DFT results

When a Zn atom (neighbours O at 1.89, 1.95 and 1.99 Å; nearest metal Zn at 2.89 Å; 1.95 Å from the defect) at an O vacancy (charge +1; the missing O was bonded to 1 In and 3 Zn; nearest metals Zn at 1.7 Å, Zn at 1.9 Å, In at 2.1 Å, Zn at 2.5 Å and Ga at 3.6 Å) in a-InGaZnO (In:Ga:Zn = 1:1:4) is calculated with r2SCAN (remark: not checked against measurements; a learned potential made the glass; it may ionize in a larger cell; the isotropic part lacks core polarization; this form is never the stable one in HSE06), the A_iso(⁶⁷Zn) is 86.0 MHz, the zinc-67 principal hyperfine parameter A of smallest magnitude is 79.0 MHz, the ⁶⁷Zn hyperfine principal value (intermediate in magnitude) is 82.0 MHz and the principal ⁶⁷Zn hyperfine coupling constant of largest magnitude is 96.0 MHz.
When a Zn atom (neighbours O at 1.91, 1.92 and 2.01 Å; nearest metal Zn at 3.01 Å; 2.0 Å from the defect) at an O vacancy (charge +1; the missing O was bonded to 1 In and 3 Zn; nearest metals Zn at 1.8 Å, Zn at 2.0 Å, Zn at 2.4 Å, In at 2.6 Å and Zn at 3.1 Å) in amorphous oxide of In and Zn in the atomic ratio 1:3 is calculated with LAK on r2SCAN geometries (remark: not checked against measurements; a learned potential made the glass; it may ionize in a larger cell; the isotropic part lacks core polarization; this form is never the stable one in HSE06), the A_iso(⁶⁷Zn) is 128 MHz, the zinc-67 principal hyperfine parameter A of smallest magnitude is 119 MHz, the ⁶⁷Zn hyperfine principal value (intermediate in magnitude) is 122 MHz and the principal ⁶⁷Zn hyperfine coupling constant of largest magnitude is 144 MHz.
We ran r2SCAN on a Zn atom (neighbours O at 1.98, 2.03, 2.07, 2.13 and 2.25 Å; nearest metal Ga at 3.02 Å; 2.31 Å from the defect) at interstitial H (charge 0; as H on metal; nearest metals Zn at 1.8 Å, Zn at 2.3 Å, In at 3.2 Å, Ga at 3.2 Å and In at 3.3 Å) in amorphous InGaZnO4 (a-InGaZnO4) (remark: a learned potential made the glass; the structure isn't a minimum in HSE06; the isotropic part lacks core polarization; this form is never the stable one in HSE06) and found that its A_iso(⁶⁷Zn) is -13.6 MHz, its zinc-67 principal hyperfine parameter A of smallest magnitude is -10.1 MHz, its ⁶⁷Zn hyperfine principal value (intermediate in magnitude) is -14.9 MHz and its principal ⁶⁷Zn hyperfine coupling constant of largest magnitude is -15.8 MHz.
We ran r2SCAN on a Zn atom (neighbours O at 1.89 and 1.97 Å; H at 1.58 Å; nearest metal Zn at 3.16 Å; 1.58 Å from the defect) at an O vacancy holding one H (charge 0; as H on metal; the missing O was bonded to 1 Ga and 3 Zn; nearest metals Ga at 1.7 Å, Zn at 2.1 Å, Zn at 2.1 Å, Zn at 2.5 Å and Ga at 3.2 Å) in amorphous Ga-Zn oxide (Ga:Zn = 1:5) (remark: not checked against measurements; a learned potential made the glass; the isotropic part lacks core polarization; this form is never the stable one in HSE06) and found that its A_iso(⁶⁷Zn) is -11.2 MHz, its zinc-67 principal hyperfine parameter A of smallest magnitude is -4.8 MHz, its ⁶⁷Zn hyperfine principal value (intermediate in magnitude) is -13.7 MHz and its principal ⁶⁷Zn hyperfine coupling constant of largest magnitude is -15.1 MHz.
When a Zn atom (neighbours O at 1.88, 1.94 and 2.04 Å; H at 1.68 Å; nearest metal Zn at 2.76 Å; 1.68 Å from the defect) at an O vacancy holding one H (charge 0; as H on metal; the missing O was bonded to 2 Ga and 1 Zn; nearest metals Ga at 1.6 Å, Ga at 2.0 Å, Zn at 2.2 Å, Ga at 3.3 Å and Ga at 3.5 Å) in amorphous Ga-Zn oxide (Ga:Zn = 1:1) is calculated with HSE06 on r2SCAN geometries (remark: not checked against measurements; a learned potential made the glass; it may ionize in a larger cell; the isotropic part lacks core polarization; this form is never the stable one in HSE06), the A_iso(⁶⁷Zn) is 60.1 MHz, the zinc-67 principal hyperfine parameter A of smallest magnitude is 55.9 MHz, the ⁶⁷Zn hyperfine principal value (intermediate in magnitude) is 57.1 MHz and the principal ⁶⁷Zn hyperfine coupling constant of largest magnitude is 67.2 MHz.
When a Zn atom (neighbours O at 1.93, 1.93, 2.03 and 2.04 Å; nearest metal Zn at 2.82 Å; 4.08 Å from the defect) at an O vacancy holding two H (charge +1; as two H on metals; the missing O was bonded to 4 Zn; nearest metals Zn at 1.8 Å, Zn at 1.9 Å, Zn at 2.3 Å, Zn at 2.4 Å and Zn at 3.1 Å) in amorphous oxide of In and Zn in the atomic ratio 1:5 is calculated with r2SCAN (remark: a learned potential made the glass; the structure isn't a minimum in HSE06; the isotropic part lacks core polarization; this form is never the stable one in HSE06), the A_iso(⁶⁷Zn) is -7.6 MHz, the zinc-67 principal hyperfine parameter A of smallest magnitude is -3.2 MHz, the ⁶⁷Zn hyperfine principal value (intermediate in magnitude) is -9.3 MHz and the principal ⁶⁷Zn hyperfine coupling constant of largest magnitude is -10.3 MHz.
We ran LAK on r2SCAN geometries on a Zn atom (neighbours O at 1.90, 1.91 and 2.00 Å; H at 1.85 Å; nearest metal Zn at 2.74 Å; 1.66 Å from the defect) at an O vacancy holding two H (charge +1; as one H on metal and a hydroxyl; the missing O was bonded to 2 Ga and 2 Zn; nearest metals Zn at 1.7 Å, Ga at 1.9 Å, Ga at 2.3 Å, Zn at 2.5 Å and Ga at 3.4 Å) in a-InGaZnO (In:Ga:Zn = 1:3:2) (remark: not checked against measurements; a learned potential made the glass; it may ionize in a larger cell; the isotropic part lacks core polarization; this form is never the stable one in HSE06) and found that its A_iso(⁶⁷Zn) is 131 MHz, its zinc-67 principal hyperfine parameter A of smallest magnitude is 122 MHz, its ⁶⁷Zn hyperfine principal value (intermediate in magnitude) is 124 MHz and its principal ⁶⁷Zn hyperfine coupling constant of largest magnitude is 145 MHz.
We ran HSE06 on r2SCAN geometries on a Zn atom (neighbours O at 1.90, 1.96 and 1.99 Å; nearest metal Zn at 2.79 Å; 1.69 Å from the defect) at an O vacancy (charge +1; the missing O was bonded to 1 In and 3 Zn; nearest metals Zn at 1.7 Å, In at 1.8 Å, Zn at 2.2 Å, Zn at 2.7 Å and In at 3.2 Å) in amorphous oxide of In and Zn in the atomic ratio 1:2 (remark: not checked against measurements; a learned potential made the glass; it may ionize in a larger cell; the isotropic part lacks core polarization; this form is never the stable one in HSE06) and found that its A_iso(⁶⁷Zn) is 205 MHz, its zinc-67 principal hyperfine parameter A of smallest magnitude is 195 MHz, its ⁶⁷Zn hyperfine principal value (intermediate in magnitude) is 198 MHz and its principal ⁶⁷Zn hyperfine coupling constant of largest magnitude is 222 MHz.